DFT results

PBEsol predicts that Ta2WVC2 [Pm] has a speed of sound (longitudinal, polycrystalline) of 5.889 km s⁻¹, a transverse wave speed c_T in a polycrystalline solid of 3.316 km s⁻¹ and an elastic Debye temperature θ_D of 472.6 K.